First-principles data

According to HSE06 on r²SCAN geometries, an O atom (bonded to 1 Ga and 2 Zn; 2.58 Å from the defect) at interstitial H (charge -1; as H on metal; nearest metals Zn at 1.7 Å, Zn at 1.9 Å, In at 2.2 Å, Ga at 2.7 Å and Ga at 3.1 Å) in a-InGaZnO₄ (cooling rate 3 K/ps) (remark: such values missed their lab check; a learned potential made the glass; usually not the lowest form at this charge; includes a lasting rearrangement of the glass) has a ¹⁷O quadrupolar coupling constant C_Q of 5.34 MHz.